First-principles data

We ran r2SCAN meta-GGA on monoclinic As5In7Sb3Ti [Cm, no. 8] (dopants on mutually distant sites) (remark: doubtful: the cells may differ in a second way, such as a distortion that only some of them made, so their differences needn't come from the stated change) and found that its pair interaction energy (negative = attractive) is -0.155 eV.
When monoclinic NbS6Se2Sn2V [Cm, no. 8] is calculated with r2SCAN meta-GGA, the density ρ is 4.340 g/cm3, the mean NN distance is 2.443 Å, the unit cell dimension a is 12.71 Å, the unit cell dimension b is 7.524 Å, the cell length c is 7.014 Å and the conventional unit cell angle β is 123.4 °.
We ran PBEsol+DMFT on a (010)-oriented slab of F4NiSr (film thickness ~7 Å, plane indexed on the ordered lattice, H replacing the outermost F atoms) and found that its max. long-lived d moment (PM state) is 1.874 Bohr magnetons and its maximum equal-time d-shell moment is 1.908 Bohr magnetons.
We ran HISS on the Au_Mg defect (site 2 of 5) in hexagonal Mg15Mn [P-6m2, no. 187] (on 1 of 30 sublattice sites) (remark: doubtful) and found that its net spin magnetic moment per cell is 8.378 Bohr magnetons.
When the (11-20) face of trigonal Ge3NiPt2Ti3 [P3m1, no. 156] (4.1 Å thin film) is calculated with r2SCAN meta-GGA, the surface formation energy is 2.0 J m⁻².
We ran r2SCAN meta-GGA on the Sn_Pb^{×} defect (next to 3 Se and 3 Te) in trigonal Pb2Se2SnTe [P3m1, no. 156] (24-atom host supercell, chemical potentials taken from the elemental phases) (remark: doubtful: the cells may differ in a second way, such as a distortion that only some of them made, so their differences needn't come from the stated change) and found that its formation energy is 0.5 eV.
We ran HSE06 hybrid DFT on a neutral Pd-on-Ta antisite in TaPd9Ga2 [P4/mmm] (48-atom cell) (remark: doubtful: the cells may differ in a second way, such as a distortion that only some of them made, so their differences needn't come from the stated change) and found that its D(E) averaged from about 0.4 eV below to about 0.4 eV above E_F is 0.366 states/eV per atom.
We ran DFT (PBEsol) on the Mg_Fe defect in Heusler Co2FeSi (on 1 of 8 sublattice sites) and found that its D(E) averaged from about 0.4 eV below to about 0.4 eV above E_F is 0.990 states/eV per atom, its spin polarization P close to the Fermi level is -61.68 %, its net spin magnetic moment per cell is 38.54 Bohr magnetons and its largest atomic spin magnetic moment is 2.730 Bohr magnetons.